monoclinic Cs3AcSb2Te6 (C2/m, No. 12)
functional: r2SCAN+rVV10
antimony 5s band centre (filled states only, valence band top at zero): -8.05 eV
number of electrons in occupied 5p states per Sb atom: 2.6
number of electrons in occupied 5s states per Te atom: 1.8
tellurium 5s band centre (filled states only, valence band top at zero): -10.02 eV
number of electrons in occupied 5p states per Te atom: 4.7
tellurium 5p band centre (filled states only, valence band top at zero): -1.39 eV

orthorhombic Ba2In5P5 (Pnma, No. 62)
functional: r2SCAN+rVV10
phosphorus 3p band centre (filled states only, valence band top at zero): -2.91 eV

Na2MnGeBr6 (R3)
functional: r2SCAN+U+rVV10
bromine 4p band centre (filled states only, valence band top at zero): -2.09 eV

RaAg2GeS4 (I-42m)
functional: r²SCAN
sulfur 3p band centre (filled states only, valence band top at zero): -3.18 eV

RbLu5Te8 (C2/m)
functional: r2SCAN+rVV10
tellurium 5s band centre (filled states only, valence band top at zero): -10.59 eV
number of electrons in occupied 5p states per Te atom: 4.6
tellurium 5p band centre (filled states only, valence band top at zero): -2.13 eV

K2BaThTe4 (P2/m)
functional: r2SCAN+rVV10
thorium 5f band centre (filled states only, valence band top at zero): -0.83 eV
number of electrons in occupied 5s states per Te atom: 1.8
tellurium 5s band centre (filled states only, valence band top at zero): -9.65 eV
number of electrons in occupied 5p states per Te atom: 4.9
tellurium 5p band centre (filled states only, valence band top at zero): -1.25 eV

La6CoGe2S14 (P3)
functional: r²SCAN
germanium 4s band centre (filled states only, valence band top at zero): -10.18 eV
number of electrons in occupied 4p states per Ge atom: 2.2
number of electrons in occupied 3p states per S atom: 4.7
sulfur 3p band centre (filled states only, valence band top at zero): -2.23 eV

orthorhombic K7PaP4 (Pmn2_1, No. 31)
functional: r2SCAN+rVV10
phosphorus 3p band centre (filled states only, valence band top at zero): -0.75 eV